Calculated properties

bare Co(0001), ordered monolayer of the thiol C12H10S (R-SH → RS* + ½ H2, R = biphenyl-4-yl), 3.17 molecules per nm², 1 per cell by optB88-vdW on rev-vdW-DF2 geometries (remark: not checked against measurements; uncertain by about 0.2 μB) -> spin moment change Δm<sub>s</sub> of the FM slab on coating -0.9 μB per molecule
adsorbate-free Ni(111) surface, ordered monolayer of the carboxylic acid C7H5F9O2 (R-COOH → RCOO* + ½ H2, R = 1H,1H,2H,2H-perfluorohexyl), packing density 3.21 molecules/nm², 1 per supercell by r2SCAN+rVV10 on rev-vdW-DF2 geometries (remark: not checked against measurements; uncertain by about 0.2 μB) -> spin moment change Δm<sub>s</sub> of the FM slab on coating 0.2 μB per molecule